{"formula": "c-BN", "case": "Mg–H defect pair (Mg_{B}–H_{i}), charge -1, spin 1/2, about C3v symmetry, nucleus: B with 4 N at 1.51 to 1.61 Å and 1 H at 1.61 Å, 1.61 Å from the atom with the most spin, mean of 3 alike", "xc": "r2SCAN on HSE06 geometries", "remark": "this charge is never the stable one", "¹¹B nuclear quadrupole coupling eQV_zz/h [MHz]": -0.67, "local spin population from Voronoi analysis [electrons]": 0.001}